First-principles data

According to HSE06, N_O defect near the interface between amorphous Al2O3 and the amorphous InGaZnO4 beneath it (a-InGaZnO4 side of interface 1, d = 2.5 Å) (remark: one site in one model; shallow levels aren't counted; a nearby site is lower; a lower state of another sort isn't counted; includes a wider rearrangement of the stack; its depth differs with its charge) has a stable charge state at the VBM of amorphous InGaZnO4 of 3 e and a stable defect charge for the Fermi level at the bottom of the conduction band of amorphous InGaZnO4 of -1 e.